Simulation summary

We ran DD-PBE0 on HSE06 geometries on Cu_Ti in anatase titanium dioxide (charge state +2, total spin 5/2, point group approx. Cs) (remark: a lower, rearranged state exists) and found that its total spin population on the Cu atoms is 1.03 electrons, its total spin population on the O atoms is 4.08 electrons and its total spin population on the Ti atoms is -0.11 electrons.